Relaxed structures from a DFT study of CCHCHCC adsorbed on Al-terminated D023-ZrAl3(110)

They can include metastable forms and reference structures, such as a clean host or a free molecule. Learned potentials proposed many of the starting structures, and made any amorphous part.

A slab (Al66C5H2Zr18), relaxed in rev-vdW-DF2 with the first 48 atoms held:
91
Lattice="12.1265 0 0 -0.2084 12.1247 0 0 0 25" pbc="T T F"
Al 6.063 0 6
Al 0.993 1.01 6
Al 8.05 2.021 6
Al 2.979 3.031 6
Al 10.036 4.042 6
Al 4.966 5.052 6
Al -0.104 6.062 6
Al 6.952 7.073 6
Al 1.882 8.083 6
Al 8.938 9.094 6
Al 3.869 10.104 6
Al 10.925 11.114 6
Al 3.529 0.505 7.417
Zr 10.662 1.439 7.417
Zr 5.437 2.602 7.417
Al 0.444 3.537 7.417
Al 7.502 4.546 7.417
Zr 2.508 5.481 7.417
Zr 9.41 6.644 7.417
Al 4.416 7.579 7.417
Al 11.474 8.588 7.417
Zr 6.481 9.523 7.417
Zr 1.256 10.685 7.417
Al 8.389 11.62 7.417
Al 6.063 0 8.834
Al 0.993 1.01 8.834
Al 8.05 2.021 8.834
Al 2.979 3.031 8.834
Al 10.036 4.042 8.834
Al 4.966 5.052 8.834
Al -0.104 6.062 8.834
Al 6.952 7.073 8.834
Al 1.882 8.083 8.834
Al 8.938 9.094 8.834
Al 3.869 10.104 8.834
Al 10.925 11.114 8.834
Zr 3.451 0.581 10.25
Al 10.584 1.516 10.25
Al 5.515 2.525 10.25
Zr 0.522 3.46 10.25
Zr 7.423 4.623 10.25
Al 2.43 5.558 10.25
Al 9.488 6.567 10.25
Zr 4.495 7.502 10.25
Zr 11.396 8.665 10.25
Al 6.403 9.599 10.25
Al 1.334 10.608 10.25
Zr 8.467 11.543 10.25
Al 8.079 2.017 11.642
Al 10.039 4.011 11.643
Al -0.103 6.055 11.589
Al 1.871 8.107 11.594
Al 3.844 10.114 11.594
Al 5.861 12.123 11.589
Al 1.003 1.038 11.691
Al 2.967 3.032 11.739
Al 4.982 5.071 11.708
Al 6.933 7.055 11.708
Al 8.937 9.105 11.739
Al 10.898 11.105 11.688
Zr 5.482 2.604 13.021
Zr 2.519 5.552 13.025
Zr 9.407 6.596 13.022
Zr 6.409 9.51 13.024
Zr 1.143 10.794 13.218
Al 3.541 0.574 13.288
Zr 10.754 1.348 13.305
Al 0.516 3.591 13.324
Al 7.458 4.587 13.326
Al 11.405 8.57 13.287
Al 8.334 11.546 13.323
Al 4.456 7.538 13.426
Al 7.889 1.932 14.327
Al 10.12 4.2 14.33
Al -0.055 6.105 14.266
Al 1.863 8.131 14.257
Al 3.818 10.121 14.256
Al 5.809 12.073 14.266
Al 1.31 1.331 14.476
Al 3.1 3.159 14.542
Al 5.013 5.082 14.534
Al 6.921 7.022 14.534
Al 8.809 8.967 14.541
Al 10.606 10.787 14.47
C -0.141 12.053 14.948
C 9.55 2.529 15.282
C 10.319 1.753 15.971
C 11.987 0.09 16.362
C 11.046 1.01 16.861
H 0.233 11.62 17.084
H 10.887 1.141 17.936

A slab (Al66C5H2Zr18), relaxed in rev-vdW-DF2 with the first 48 atoms held:
91
Lattice="12.1265 0 0 -0.2084 12.1247 0 0 0 25" pbc="T T F"
Al 6.063 0 6
Al 0.993 1.01 6
Al 8.05 2.021 6
Al 2.979 3.031 6
Al 10.036 4.042 6
Al 4.966 5.052 6
Al -0.104 6.062 6
Al 6.952 7.073 6
Al 1.882 8.083 6
Al 8.938 9.094 6
Al 3.869 10.104 6
Al 10.925 11.114 6
Al 3.529 0.505 7.417
Zr 10.662 1.439 7.417
Zr 5.437 2.602 7.417
Al 0.444 3.537 7.417
Al 7.502 4.546 7.417
Zr 2.508 5.481 7.417
Zr 9.41 6.644 7.417
Al 4.416 7.579 7.417
Al 11.474 8.588 7.417
Zr 6.481 9.523 7.417
Zr 1.256 10.685 7.417
Al 8.389 11.62 7.417
Al 6.063 0 8.834
Al 0.993 1.01 8.834
Al 8.05 2.021 8.834
Al 2.979 3.031 8.834
Al 10.036 4.042 8.834
Al 4.966 5.052 8.834
Al -0.104 6.062 8.834
Al 6.952 7.073 8.834
Al 1.882 8.083 8.834
Al 8.938 9.094 8.834
Al 3.869 10.104 8.834
Al 10.925 11.114 8.834
Zr 3.451 0.581 10.25
Al 10.584 1.516 10.25
Al 5.515 2.525 10.25
Zr 0.522 3.46 10.25
Zr 7.423 4.623 10.25
Al 2.43 5.558 10.25
Al 9.488 6.567 10.25
Zr 4.495 7.502 10.25
Zr 11.396 8.665 10.25
Al 6.403 9.599 10.25
Al 1.334 10.608 10.25
Zr 8.467 11.543 10.25
Al 6.065 0.016 11.569
Al 8.041 2.031 11.57
Al 10.037 4.039 11.586
Al -0.099 6.062 11.586
Al 1.875 8.089 11.586
Al 3.859 10.098 11.577
Al 4.986 5.059 11.747
Al 6.952 7.074 11.709
Al 8.946 9.11 11.717
Al 10.906 11.104 11.719
Al 1.017 1.022 11.77
Al 2.981 3.001 11.779
Zr 10.63 1.451 13.034
Zr 2.497 5.494 13.047
Zr 9.437 6.64 13.045
Zr 6.455 9.556 13.032
Zr 1.24 10.649 13.041
Zr 5.475 2.627 13.108
Al 0.431 3.531 13.26
Al 7.473 4.634 13.324
Al 4.431 7.607 13.345
Al 11.409 8.635 13.38
Al 8.432 11.558 13.417
Al 3.351 0.665 13.662
Al 6.021 0.01 14.222
Al 8.066 2.032 14.216
Al 1.871 8.089 14.243
Al 3.84 10.165 14.236
Al 10.016 4.045 14.261
Al -0.098 6.078 14.256
Al 6.957 7.105 14.512
Al 8.933 9.095 14.527
Al 10.875 11.044 14.536
Al 5.014 5.248 14.59
Al 0.696 0.982 14.69
Al 2.919 3.31 14.767
C 2.37 1.557 15.486
C 5.011 3.514 15.48
C 4.85 2.535 16.274
C 3.107 0.959 16.537
H 2.762 0.028 17.01
C 4.356 1.448 16.962
H 4.931 0.954 17.747

A slab (Al66C5H2Zr18), relaxed in rev-vdW-DF2 with the first 48 atoms held:
91
Lattice="12.1265 0 0 -0.2084 12.1247 0 0 0 25" pbc="T T F"
Al 6.063 0 6
Al 0.993 1.01 6
Al 8.05 2.021 6
Al 2.979 3.031 6
Al 10.036 4.042 6
Al 4.966 5.052 6
Al -0.104 6.062 6
Al 6.952 7.073 6
Al 1.882 8.083 6
Al 8.938 9.094 6
Al 3.869 10.104 6
Al 10.925 11.114 6
Al 3.529 0.505 7.417
Zr 10.662 1.439 7.417
Zr 5.437 2.602 7.417
Al 0.444 3.537 7.417
Al 7.502 4.546 7.417
Zr 2.508 5.481 7.417
Zr 9.41 6.644 7.417
Al 4.416 7.579 7.417
Al 11.474 8.588 7.417
Zr 6.481 9.523 7.417
Zr 1.256 10.685 7.417
Al 8.389 11.62 7.417
Al 6.063 0 8.834
Al 0.993 1.01 8.834
Al 8.05 2.021 8.834
Al 2.979 3.031 8.834
Al 10.036 4.042 8.834
Al 4.966 5.052 8.834
Al -0.104 6.062 8.834
Al 6.952 7.073 8.834
Al 1.882 8.083 8.834
Al 8.938 9.094 8.834
Al 3.869 10.104 8.834
Al 10.925 11.114 8.834
Zr 3.451 0.581 10.25
Al 10.584 1.516 10.25
Al 5.515 2.525 10.25
Zr 0.522 3.46 10.25
Zr 7.423 4.623 10.25
Al 2.43 5.558 10.25
Al 9.488 6.567 10.25
Zr 4.495 7.502 10.25
Zr 11.396 8.665 10.25
Al 6.403 9.599 10.25
Al 1.334 10.608 10.25
Zr 8.467 11.543 10.25
Al 6.07 -0.001 11.589
Al 8.079 2.018 11.643
Al 10.04 4.012 11.643
Al -0.103 6.056 11.589
Al 1.872 8.107 11.594
Al 3.844 10.114 11.594
Al 1.002 1.038 11.69
Al 2.967 3.033 11.739
Al 4.983 5.071 11.708
Al 6.933 7.055 11.708
Al 8.937 9.106 11.739
Al 10.898 11.104 11.69
Zr 5.482 2.605 13.021
Zr 2.519 5.553 13.024
Zr 9.407 6.598 13.021
Zr 6.409 9.51 13.024
Zr 1.144 10.795 13.218
Al 3.543 0.574 13.289
Zr 10.754 1.349 13.305
Al 0.516 3.592 13.323
Al 7.458 4.589 13.326
Al 11.405 8.572 13.288
Al 8.335 11.546 13.323
Al 4.456 7.539 13.426
Al 7.89 1.933 14.328
Al 10.121 4.202 14.328
Al -0.054 6.107 14.266
Al 1.863 8.133 14.257
Al 3.818 10.122 14.257
Al 5.81 12.073 14.266
Al 1.311 1.333 14.473
Al 3.101 3.161 14.541
Al 5.014 5.084 14.534
Al 6.921 7.024 14.534
Al 8.81 8.969 14.541
Al 10.607 10.789 14.473
C -0.14 12.057 14.949
C 9.55 2.533 15.281
C 10.329 1.769 15.972
C 12.009 0.118 16.363
C 11.072 1.042 16.862
H 0.267 11.661 17.086
H 10.927 1.188 17.937

A slab (Al66C5H2Zr18), relaxed in rev-vdW-DF2 with the first 48 atoms held:
91
Lattice="12.1265 0 0 -0.2084 12.1247 0 0 0 25" pbc="T T F"
Al 6.063 0 6
Al 0.993 1.01 6
Al 8.05 2.021 6
Al 2.979 3.031 6
Al 10.036 4.042 6
Al 4.966 5.052 6
Al -0.104 6.062 6
Al 6.952 7.073 6
Al 1.882 8.083 6
Al 8.938 9.094 6
Al 3.869 10.104 6
Al 10.925 11.114 6
Al 3.529 0.505 7.417
Zr 10.662 1.439 7.417
Zr 5.437 2.602 7.417
Al 0.444 3.537 7.417
Al 7.502 4.546 7.417
Zr 2.508 5.481 7.417
Zr 9.41 6.644 7.417
Al 4.416 7.579 7.417
Al 11.474 8.588 7.417
Zr 6.481 9.523 7.417
Zr 1.256 10.685 7.417
Al 8.389 11.62 7.417
Al 6.063 0 8.834
Al 0.993 1.01 8.834
Al 8.05 2.021 8.834
Al 2.979 3.031 8.834
Al 10.036 4.042 8.834
Al 4.966 5.052 8.834
Al -0.104 6.062 8.834
Al 6.952 7.073 8.834
Al 1.882 8.083 8.834
Al 8.938 9.094 8.834
Al 3.869 10.104 8.834
Al 10.925 11.114 8.834
Zr 3.451 0.581 10.25
Al 10.584 1.516 10.25
Al 5.515 2.525 10.25
Zr 0.522 3.46 10.25
Zr 7.423 4.623 10.25
Al 2.43 5.558 10.25
Al 9.488 6.567 10.25
Zr 4.495 7.502 10.25
Zr 11.396 8.665 10.25
Al 6.403 9.599 10.25
Al 1.334 10.608 10.25
Zr 8.467 11.543 10.25
Al 8.051 2.014 11.591
Al 12.013 6.056 11.625
Al 1.883 8.09 11.582
Al 3.873 10.11 11.581
Al 5.859 12.12 11.586
Al 0.995 1.028 11.726
Al 2.957 3.023 11.72
Al 10.031 4.051 11.66
Al 4.978 5.066 11.723
Al 6.943 7.058 11.718
Al 8.967 9.101 11.725
Al 10.906 11.09 11.744
Zr 5.434 2.577 13.039
Zr 1.287 10.7 13.023
Zr 10.655 1.44 13.09
Zr 2.49 5.502 13.056
Zr 9.453 6.598 13.098
Zr 6.477 9.522 13.053
Al 11.462 8.662 13.218
Al 3.471 0.57 13.414
Al 0.492 3.494 13.39
Al 7.426 4.569 13.359
Al 4.481 7.511 13.411
Al 8.464 11.55 13.353
Al 1.906 8.145 14.24
Al 3.879 10.109 14.229
Al 5.851 12.117 14.246
Al 8.014 2.007 14.254
Al 0.011 6.159 14.328
Al 9.995 3.946 14.392
Al 2.959 3.035 14.537
Al 4.969 5.045 14.523
Al 6.926 7.018 14.527
Al 1.024 1.037 14.557
Al 8.847 9.04 14.558
Al 11.011 11.151 14.661
C 10.361 5.772 15.141
C 10.295 9.756 15.879
C 10.264 6.139 16.511
C 10.217 8.636 16.47
C 10.141 7.407 17.104
H 10.237 5.329 17.256
H 9.957 7.434 18.183
